{"compound": "N-incorporated SiO2 on the polar surfaces of 4H-SiC", "system": "Si atom (bonded to 3 O at 1.61 to 1.64 Å and 1 Si at 2.57 Å; 1.3 Å from the defect's centre; 4.6 Å into the amorphous SiO2 from the interface at the Si face (0001) of 4H-SiC) at an O vacancy (charge 0; 4.6 Å into the amorphous SiO2 from the interface at the Si face (0001) of 4H-SiC) in a stack", "method": "PBEsol ΔSCF on HSE06 geometries", "remark": "atoms' shifts narrowly missed their lab check; one small model of the interface; the frozen core made Si's shifts 12% too large in test molecules", "Si 2p core-level shift relative to the same atom in the defect-free structure [eV]": -0.62, "initial-state contribution to the Si 2p core-level shift relative to the same atom without the defect [eV]": -0.06, "final-state relaxation contribution to the Si 2p BE shift vs. the same atom with no defect [eV]": -0.56}